crystal & space group & case & functional & remark & substitution energy E$_{sub}$ [eV] \\
\hline
triclinic Na$_{2}$Pb$_{2}$S$_{3}$ & P-1 & In on the Pb site, substituted fraction x = 1/10 & PET-MAD-S 1.6 (machine-learned potential) & - & 0.51 \\
A15 V3Pt & Pm-3n & Sb substituting for Pt, 1 in 8 & r²SCAN & - & 0.98 \\
tetragonal BBaIr$_{2}$P & I4mm & Ga on the B site, substituted fraction x = 1/5 & GGA-PBEsol & - & -0.24 \\
monoclinic Cd$_{2}$PSb$_{3}$Sn$_{2}$ & C2 & In on the Sn site, substituted fraction x = 1/8 & HSE & doubtful: it includes the strain energy of another functional's geometry & 0.21 \\